DFT results

Crystal & Symmetry & Functional & Bulk elastic modulus [GPa] \\
\hline
La$_{2}$BiOF & I-4m2 & r2SCAN meta-GGA & 77 \\
Lu$_{3}$CdO & Pm-3m & r2SCAN meta-GGA & 94 \\
Cs$_{3}$Bi$_{2}$V$_{2}$O$_{8}$(AsO$_{4}$) & C2/c & DFT (PBEsol) & 41 \\
ZrTi$_{2}$Nb$_{4}$In & P4mm & r2SCAN+rVV10 & 128 \\